Task: estimate the r2SCAN meta-GGA result for a Zn atom (bonded to 4 O at 1.89 to 2.15 Å) in amorphous InGaZnO4 of low density (4.75 g/cm³) (defect-free, quenched sample 1) (remark: such values missed their lab check; a learned potential made the glass).
Answer: quadrupole coupling C_Q of ⁶⁷Zn 29.3 MHz and field-gradient asymmetry η 0.89